First-principles data

Q: What does GGA-PBEsol give for the band of the antisymmetric C-H stretch of CH3 bonded to Si (2 modes per cell) at the reacting site after the step SiH3CH3(g) → SiH2CH3* + H* (at the two atoms of one dimer (bare Si and bare Ge)) on pristine Si(001)(2×1) (lateral cell size 2.4 nm²) (remark: not checked against measurements; the product may have lower forms)?
A: The IR intensity per cell with the field normal to the surface is 0.9 km/mol.

Q: What does GGA-PBEsol give for the band of the umbrella of CH3 bonded to C (mixed with the wag of CH2 bonded to C and N; 4 modes per cell) at the reacting site before the step O-H* + O-Hf(NEtMe)3* → (O)2Hf(NEtMe)2* + HNEtMe (earlier: Hf(NEtMe)4 binds at O-H and loses NEtMe as HNEtMe) on a-SiO2 (4.1 OH/nm²) (lateral cell size 1.5 nm²) (remark: not checked against measurements; one small patch, and a learned potential made the glass; rough, from few k-points)?
A: The integrated IR absorption intensity per cell, summed over both in-plane polarisations is 48 km/mol.